Simulation summary

Compound & Case & Method & Remark & Nuclear quadrupole coupling constant C_Q of ¹⁷O [MHz] & EFG tensor asymmetry \\
\hline
amorphous InGaZnO4 (cooled at 270 K/ps) & O atom (bonded to 1 In and 2 Ga; 2.93 Å from the defect) at an O vacancy holding one H (charge -1; as H on metal; the missing O was bonded to 2 In and 1 Ga; nearest metals Ga at 1.6 Å, In at 2.1 Å, In at 2.7 Å, Ga at 3.5 Å and Ga at 3.6 Å) & r2SCAN & such values missed their lab check; a learned potential made the glass; it may ionize in a larger cell; metals trap two of the electrons, and in HSE06 such forms are almost never as stable as charge +1 & 5.96 & 0.59 \\